When Al$_{2}$TeSe$_{2}$ (space group I4$_{1}$md) is calculated with r2SCAN+rVV10, the volume is 28 Å³ per atom.

We ran r²SCAN on BaMgTe$_{2}$ (space group Pnma) and found that its volume is 35 Å³ per atom.